First-principles data

r2SCAN+rVV10+SOC gives a 2D sheet of PbO (lead monoxide) (in-plane strain: +3%, biaxial) an E_vac − E_VBM of 4.90 eV.

r2SCAN+rVV10 gives a 2D sheet of Bi2Ga2S3SeTe2 (remark: doubtful) an E_vac − E_VBM of 5.55 eV.

WC predicts that a sheet of PdTe2 has an E_vac − E_VBM of 5.19 eV.

AM05 predicts that a 2D sheet of ordered SiAs0.5P0.5 (in-plane strain: +2%, biaxial) has an E_vac − E_VBM of 5.41 eV.